1. Ra3Ta2VO9 [P-3m1]: r2SCAN+U conduction-band density-of-states effective mass 3.4 m_e, NC (300 K) 1.6e+20 cm^-3, E(next same-spin CB) − E(lowest CB) 0.04 eV, mh 3.0 m_e, valence-band density-of-states effective mass 6.2 m_e, effective DOS Nv (T = 300 K) 3.8e+20 cm^-3
2. Na2PtTeO6 [P-31c, #163]: r2SCAN conduction-band density-of-states effective mass 3.1 m_e, NC (300 K) 1.3e+20 cm^-3, splitting between the lowest and second-lowest conduction bands 0.11 eV, mh 13 m_e, valence-band density-of-states effective mass 21 m_e, effective DOS Nv (T = 300 K) 2.5e+21 cm^-3
3. Ca2PbUS6 [R3]: r2SCAN+rVV10 conduction-band density-of-states effective mass 35 m_e, NC (300 K) 5.1e+21 cm^-3, splitting between the lowest and second-lowest conduction bands 0.22 eV, mh 1.2 m_e, valence-band density-of-states effective mass 1.1 m_e, effective DOS Nv (T = 300 K) 2.8e+19 cm^-3
4. CsCeIn2Br6 [R3, #146]: r2SCAN+U conduction-band density-of-states effective mass 34 m_e, NC (300 K) 4.9e+21 cm^-3, E(next same-spin CB) − E(lowest CB) 0.00 eV, energy of the opposite-spin conduction band minimum above the CBM 0.85 eV, mh 34 m_e, valence-band density-of-states effective mass 9.2 m_e
5. Na4PtSc3O8 [C2/m, #12]: r2SCAN conduction-band density-of-states effective mass 5.6 m_e, NC (300 K) 3.3e+20 cm^-3, E(next same-spin CB) − E(lowest CB) 0.60 eV, mh 8.9 m_e, valence-band density-of-states effective mass 9.8 m_e, effective DOS Nv (T = 300 K) 7.7e+20 cm^-3
6. CaGeTe2 [P4/mmm, #123]: r2SCAN+rVV10 conduction-band density-of-states effective mass 0.35 m_e, NC (300 K) 5.2e+18 cm^-3, splitting between the lowest and second-lowest conduction bands 0.01 eV, mh 0.12 m_e, valence-band density-of-states effective mass 0.23 m_e, effective DOS Nv (T = 300 K) 2.7e+18 cm^-3
7. YbRu2O6 [P-31m, #162]: r2SCAN conduction-band density-of-states effective mass 7.4 m_e, NC (300 K) 5e+20 cm^-3, E(next same-spin CB) − E(lowest CB) 0.22 eV, mh 7.1 m_e, valence-band density-of-states effective mass 9.0 m_e, effective DOS Nv (T = 300 K) 6.8e+20 cm^-3
8. Sr9Ni7O21 [R-3c]: r2SCAN+U conduction-band density-of-states effective mass 13 m_e, NC (300 K) 1.1e+21 cm^-3, E(next same-spin CB) − E(lowest CB) 0.00 eV, mh 47 m_e, valence-band density-of-states effective mass 27 m_e, effective DOS Nv (T = 300 K) 3.6e+21 cm^-3
9. C20H31N8O11V3Zn2 [P1, #1]: r2SCAN+rVV10 conduction-band density-of-states effective mass 8.8 m_e, NC (300 K) 6.6e+20 cm^-3, splitting between the lowest and second-lowest conduction bands 0.36 eV, mh 12 m_e, valence-band density-of-states effective mass 9.2 m_e, effective DOS Nv (T = 300 K) 7e+20 cm^-3
10. NaCaGeO3(OH) [P21]: r2SCAN conduction-band density-of-states effective mass 0.44 m_e, NC (300 K) 7.4e+18 cm^-3, splitting between the lowest and second-lowest conduction bands 2.62 eV, mh 7.7 m_e, valence-band density-of-states effective mass 11 m_e, effective DOS Nv (T = 300 K) 9.2e+20 cm^-3
11. Sr3AsN [P21/m, #11]: r2SCAN+rVV10 conduction-band density-of-states effective mass 0.26 m_e, NC (300 K) 3.4e+18 cm^-3, splitting between the lowest and second-lowest conduction bands 0.98 eV, mh 1.5 m_e, valence-band density-of-states effective mass 4.0 m_e, effective DOS Nv (T = 300 K) 2e+20 cm^-3
12. C16H16S2 [P21/c, #14]: r2SCAN+rVV10 conduction-band density-of-states effective mass 3.7 m_e, NC (300 K) 1.8e+20 cm^-3, splitting between the lowest and second-lowest conduction bands 0.00 eV, mh 3.4 m_e, valence-band density-of-states effective mass 3.0 m_e, effective DOS Nv (T = 300 K) 1.3e+20 cm^-3
13. BiScO4 [P2/c]: r2SCAN conduction-band density-of-states effective mass 0.44 m_e, NC (300 K) 7.4e+18 cm^-3, splitting between the lowest and second-lowest conduction bands 1.43 eV, mh 3.1 m_e, valence-band density-of-states effective mass 5.5 m_e, effective DOS Nv (T = 300 K) 3.2e+20 cm^-3
14. KBaSbS4 [P21/m, #11]: r2SCAN+rVV10 conduction-band density-of-states effective mass 0.61 m_e, NC (300 K) 1.2e+19 cm^-3, splitting between the lowest and second-lowest conduction bands 0.23 eV, mh 0.84 m_e, valence-band density-of-states effective mass 4.5 m_e, effective DOS Nv (T = 300 K) 2.4e+20 cm^-3
15. C12H12O2 [P21/c, #14]: r2SCAN+rVV10 conduction-band density-of-states effective mass 2.7 m_e, NC (300 K) 1.1e+20 cm^-3, splitting between the lowest and second-lowest conduction bands 0.41 eV, mh 4.0 m_e, valence-band density-of-states effective mass 6.6 m_e, effective DOS Nv (T = 300 K) 4.3e+20 cm^-3
16. Ca2GaRhO5 [Cmc21, #36]: r2SCAN conduction-band density-of-states effective mass 1.9 m_e, NC (300 K) 6.5e+19 cm^-3, splitting between the lowest and second-lowest conduction bands 0.06 eV, mh 5.9 m_e, valence-band density-of-states effective mass 6.6 m_e, effective DOS Nv (T = 300 K) 4.2e+20 cm^-3